When a slab model of the tetragonal Hf0.5Zr0.5O2 (001) surface (P42/nmc, free-standing, 6 cation layers) (indexed on a 3.6 × 3.6 × 5.2 Å cell, Hf and Zr in alternate planes, in-plane lattice relaxed, with areas as cut, bare) is calculated with one-shot HSE06 on r2SCAN+rVV10 orbitals and geometries (remark: not checked against measurements; the film left that phase as it relaxed, and what it became depends on the search; the k-mesh can miss a band edge), the ionisation energy (mean of both faces) is 9.17 eV, the electron affinity referenced to the mean vacuum level of the two surfaces is 3.40 eV and the calculated Eg (counting any surface states) is 5.77 eV. When a free-standing (110) film of 8 cation layers cut from polar orthorhombic (Pca21) ZrO2 (polar axis c, with 3 NH3 taken up on each face per 37 Å² cell) is calculated with r2SCAN+rVV10 (remark: the same calculation in HSE06 missed its lab check; some molecules are loosely bound and turn easily; sensitive to the arrangement of H; the k-mesh can miss a band edge), the IE from the bulk valence band edge (two-face mean) is 5.44 eV.